compound	space group	system	method	result
HgZn6Te7	I-4m2	-	optB88-vdW	theoretical E_gap 0.8 eV
Zn₄O₃S	I4̄2m, No. 121	+0.8% uniaxial deformation along [110]	HSE06 hybrid DFT	theoretical minimum direct energy gap 2.286 eV; directional harmonic mean hole mass ⟨1/mh*⟩⁻¹ 0.566 mₑ; strain energy per atom 0.279 meV atom⁻¹; uniaxial stress σ (positive in tension) 0.936 GPa
Ba₂PbAsBi	Cmc2₁, No. 36	-	GGA-PBEsol	volume 38 Å^3/atom
Co2Se3	P21/m	+1% uniaxial strain along [001]	GGA-PBEsol	theoretical E_gap 0.0 eV